Computed values

Task: estimate the r2SCAN result for an isolated [110] wire in vacuum, 1.51 nm in diameter, of silver (Ag) (Fm-3m) (30 atoms in one repeat length).
Answer: fractional coordination loss 1 − ⟨Z⟩/Z_bulk of the ideal cut (neighbors within 3.48 Å) 17 % and undercoordinated atom fraction (as cut, before relaxation) 53 %

Q: What does r2SCAN give for an isolated [111] wire in vacuum, 1.31 nm in diameter, of scandium trialuminide (Al3Sc) (Pm-3m) (56 atoms per unit cell, composition Al42Sc14)?
A: The fractional coordination loss 1 − ⟨Z⟩/Z_bulk of the ideal cut (neighbors within 3.47 Å) is 22 % and the undercoordinated atom fraction (as cut, before relaxation) is 66 %.

Task: estimate the r2SCAN result for an isolated [010] wire in vacuum, 0.81 nm in diameter, of titanium disilicide (TiSi2) (Fddd) (axes chosen so that a < b < c, 30-atom Ti10Si20 repeat unit).
Answer: fractional coordination loss 1 − ⟨Z⟩/Z_bulk of the ideal cut (neighbors within 3.06 Å) 30 % and undercoordinated atom fraction (as cut, before relaxation) 80 %

Q: What does r2SCAN give for an isolated [2-1-10] wire in vacuum, 0.96 nm in diameter, of osmium (Os) (P63/mmc) (14 atoms in one repeat length)?
A: The fractional coordination loss 1 − ⟨Z⟩/Z_bulk of the ideal cut (neighbors within 3.21 Å) is 25 % and the undercoordinated atom fraction (as cut, before relaxation) is 71 %.

Task: estimate the r2SCAN result for an isolated [100] wire in vacuum, 1.08 nm in diameter, of cobalt monosilicide (CoSi) (P213) (38 atoms per unit cell, composition Co19Si19).
Answer: fractional coordination loss 1 − ⟨Z⟩/Z_bulk of the ideal cut (neighbors within 2.75 Å) 22 % and undercoordinated atom fraction (as cut, before relaxation) 63 %

Task: estimate the r2SCAN result for a free-standing 0.65 nm diameter [100] nanowire of Nb (Im-3m) (6 atoms per repeat).
Answer: fractional coordination loss 1 − ⟨Z⟩/Z_bulk of the ideal cut (neighbors within 3.45 Å) 43 % and undercoordinated atom fraction (as cut, before relaxation) 100 %

Task: estimate the r2SCAN result for an isolated [100] wire in vacuum, 0.48 nm in diameter, of ruthenium aluminide (RuAl) (Pm-3m) (4 atoms per unit cell, composition Al2Ru2).
Answer: fractional coordination loss 1 − ⟨Z⟩/Z_bulk of the ideal cut (neighbors within 3.1 Å) 50 % and undercoordinated atom fraction (as cut, before relaxation) 100 %

Task: estimate the r2SCAN result for a free-standing 0.93 nm diameter [100] nanowire of RuSi (Pm-3m) (16 atoms per repeat, as Ru8Si8).
Answer: fractional coordination loss 1 − ⟨Z⟩/Z_bulk of the ideal cut (neighbors within 3.03 Å) 27 % and undercoordinated atom fraction (as cut, before relaxation) 75 %

Task: estimate the r2SCAN result for an isolated [001] wire in vacuum, 0.74 nm in diameter, of nickel monosilicide (NiSi) (Pnma) (20 atoms per unit cell, composition Ni10Si10).
Answer: fractional coordination loss 1 − ⟨Z⟩/Z_bulk of the ideal cut (neighbors within 2.72 Å) 31 % and undercoordinated atom fraction (as cut, before relaxation) 80 %

Q: What does r2SCAN give for an isolated [100] wire in vacuum, 1 nm in diameter, of copper dialuminide (CuAl2) (I4/mcm) (33 atoms per unit cell, composition Al22Cu11)?
A: The fractional coordination loss 1 − ⟨Z⟩/Z_bulk of the ideal cut (neighbors within 3.06 Å) is 26 % and the undercoordinated atom fraction (as cut, before relaxation) is 64 %.

Task: estimate the r2SCAN result for an isolated [100] wire in vacuum, 0.45 nm in diameter, of titanium aluminide (TiAl) (P4/mmm) (indices of the four-atom cell, 4 atoms per repeat, as Al2Ti2).
Answer: fractional coordination loss 1 − ⟨Z⟩/Z_bulk of the ideal cut (neighbors within 3.37 Å) 58 % and undercoordinated atom fraction (as cut, before relaxation) 100 %

Q: What does PBEsol give for an isolated [111] wire in vacuum, 1.06 nm in diameter, of cobalt aluminide (CoAl) (Pm-3m) (38 atoms per unit cell, composition Al19Co19)?
A: The fractional coordination loss 1 − ⟨Z⟩/Z_bulk of the ideal cut (neighbors within 2.93 Å) is 23 % and the undercoordinated atom fraction (as cut, before relaxation) is 63 %.

Task: estimate the r2SCAN result for a free-standing 0.48 nm diameter [100] nanowire of Mo3Al (Pm-3n) (6 atoms per repeat, as Al2Mo4).
Answer: fractional coordination loss 1 − ⟨Z⟩/Z_bulk of the ideal cut (neighbors within 3.32 Å) 55 % and undercoordinated atom fraction (as cut, before relaxation) 100 %

Q: What does r2SCAN give for an isolated [110] wire in vacuum, 0.48 nm in diameter, of copper (Cu) (Fm-3m) (4 atoms in one repeat length)?
A: The fractional coordination loss 1 − ⟨Z⟩/Z_bulk of the ideal cut (neighbors within 3.03 Å) is 46 % and the undercoordinated atom fraction (as cut, before relaxation) is 100 %.

Task: estimate the r2SCAN result for an isolated [100] wire in vacuum, 0.46 nm in diameter, of nickel monoaluminide (NiAl) (Pm-3m) (4 atoms per unit cell, composition Al2Ni2).
Answer: fractional coordination loss 1 − ⟨Z⟩/Z_bulk of the ideal cut (neighbors within 2.97 Å) 50 % and undercoordinated atom fraction (as cut, before relaxation) 100 %

Q: What does r2SCAN give for an isolated [10-10] wire in vacuum, 0.92 nm in diameter, of molybdenum phosphide (MoP) (P-6m2) (26 atoms per unit cell, composition Mo13P13)?
A: The fractional coordination loss 1 − ⟨Z⟩/Z_bulk of the ideal cut (neighbors within 2.94 Å) is 27 % and the undercoordinated atom fraction (as cut, before relaxation) is 69 %.

Q: What does r2SCAN give for a free-standing 0.61 nm diameter [111] nanowire of W (Im-3m) (5 atoms per repeat)?
A: The fractional coordination loss 1 − ⟨Z⟩/Z_bulk of the ideal cut (neighbors within 3.3 Å) is 46 % and the undercoordinated atom fraction (as cut, before relaxation) is 100 %.

Q: What does r2SCAN give for an isolated [2-1-10] wire in vacuum, 0.61 nm in diameter, of tantalum nitride (TaN) (P-6m2) (8 atoms per unit cell, composition Ta4N4)?
A: The fractional coordination loss 1 − ⟨Z⟩/Z_bulk of the ideal cut (neighbors within 2.67 Å) is 33 % and the undercoordinated atom fraction (as cut, before relaxation) is 88 %.

Task: estimate the r2SCAN result for a free-standing 0.65 nm diameter [0001] nanowire of NbSi2 (P6222) (15 atoms per repeat, as Nb5Si10).
Answer: fractional coordination loss 1 − ⟨Z⟩/Z_bulk of the ideal cut (neighbors within 3.14 Å) 41 % and undercoordinated atom fraction (as cut, before relaxation) 93 %

Q: What does r2SCAN give for an isolated [100] wire in vacuum, 1.32 nm in diameter, of tantalum (Ta) (Im-3m) (25 atoms in one repeat length)?
A: The fractional coordination loss 1 − ⟨Z⟩/Z_bulk of the ideal cut (neighbors within 3.44 Å) is 22 % and the undercoordinated atom fraction (as cut, before relaxation) is 64 %.

Task: estimate the r2SCAN result for an isolated [100] wire in vacuum, 0.84 nm in diameter, of rhodium silicide (RhSi) (P213) (20 atoms per unit cell, composition Rh10Si10).
Answer: fractional coordination loss 1 − ⟨Z⟩/Z_bulk of the ideal cut (neighbors within 2.98 Å) 31 % and undercoordinated atom fraction (as cut, before relaxation) 80 %

Task: estimate the r2SCAN result for a free-standing 1.02 nm diameter [001] nanowire of MoSi2 (I4/mmm) (48 atoms per repeat, as Mo16Si32).
Answer: fractional coordination loss 1 − ⟨Z⟩/Z_bulk of the ideal cut (neighbors within 3.13 Å) 20 % and undercoordinated atom fraction (as cut, before relaxation) 75 %

Q: What does r2SCAN give for an isolated [110] wire in vacuum, 0.76 nm in diameter, of aluminum (Al) (Fm-3m) (8 atoms in one repeat length)?
A: The fractional coordination loss 1 − ⟨Z⟩/Z_bulk of the ideal cut (neighbors within 3.38 Å) is 33 % and the undercoordinated atom fraction (as cut, before relaxation) is 88 %.

Q: What does r2SCAN give for a free-standing 0.47 nm diameter [100] nanowire of Au (Fm-3m) (4 atoms per repeat)?
A: The fractional coordination loss 1 − ⟨Z⟩/Z_bulk of the ideal cut (neighbors within 3.5 Å) is 58 % and the undercoordinated atom fraction (as cut, before relaxation) is 100 %.